Calculated properties

Crystal & Space group & System & Theory & Result \\
\hline
monoclinic NbTi$_{2}$Te$_{6}$ & C2/m, monoclinic & 2D sheet, 1 layer & PBEsol+DMFT & largest local d moment surviving at long times in the paramagnet 0.296 Bohr magnetons; largest instantaneous d-shell magnetic moment 1.772 Bohr magnetons; quasiparticle mass enhancement 1.183 \\
tetragonal Zr$_{2}$TiGe$_{2}$ & P4/mbm, tetragonal & V$_\text{Ti}^{0}$, 30-atom cell & PBEsol+DMFT & largest local d moment surviving at long times in the paramagnet 0.422 Bohr magnetons; largest instantaneous d-shell magnetic moment 1.668 Bohr magnetons \\